Calculated properties

1. RaBaSi (Pnma): HSE06 formation energy -0.3 eV/atom
2. AlPS4 (P-42c): r2SCAN+rVV10 net magnetic moment 0.0 μB/atom
3. Ba3Sn2Te2 (R-3m): r2SCAN with spin-orbit coupling band gap by r2SCAN with spin-orbit coupling 0.00 eV
4. KLaSn (F-43m), temperature: 300, grain: 50: Boltzmann equation in PET-MAD, on a structure that the potential relaxed and DFT didn't mean lattice thermal conductivity at 300 K by the Boltzmann equation in a learned potential 2.01 W/(m K), lattice thermal conductivity in its best direction at 300 K by the Boltzmann equation in a learned potential 2.01 W/(m K), lattice thermal conductivity in its worst direction at 300 K by the Boltzmann equation in a learned potential 2.01 W/(m K), ratio of the best direction's lattice thermal conductivity to the worst's at 300 K by the Boltzmann equation in a learned potential 1.00, mean lattice thermal conductivity with one isotope of each element at 300 K by the Boltzmann equation in a learned potential 2.03 W/(m K), mean width of the phonons, as a share of their frequency, at 300 K by the Boltzmann equation in a learned potential 2.1 %